DFT results

We ran r²SCAN on niobium trialuminide (space group I4/mmm) (D0₂₂ structure, equibiaxial tensile loading of the (110) plane, plane normal stress-free) (remark: not checked against measurements; in r2SCAN an instability sets in before the peak) and found that its ideal biaxial strength (first peak of the true stress) is 25.1 GPa, its engineering biaxial strain at the peak stress is 18 % and its ratio of the ideal strength to the biaxial modulus is 0.071. When scandium trialuminide (space group Pm-3m) (L12, balanced biaxial stretching of the (111) plane (equal strains), normal direction free to relax) is calculated with GGA-PBEsol (remark: not checked against measurements; in r2SCAN an instability sets in before the peak), the ideal biaxial strength (first peak of the true stress) is 14.1 GPa and the engineering biaxial strain at the peak stress is 22 %. We ran HSE06 on r2SCAN geometries on aluminium arsenide (space group F-43m) (under equibiaxial tensile strain in the (111) plane, relaxed along the normal) (remark: not checked against measurements) and found that its ideal biaxial strength (estimated at r2SCAN's peak strain) is 14.7 GPa. When PtAl2 (space group Fm-3m) (fluorite-type structure, in biaxial tension in (100), equal strains in the plane, free along its normal) is calculated with r²SCAN (remark: not checked against measurements; in r2SCAN an instability sets in before the peak), the ideal biaxial strength (first peak of the true stress) is 23.8 GPa, the engineering biaxial strain at the peak stress is 24 % and the ratio of the ideal strength to the biaxial modulus is 0.147.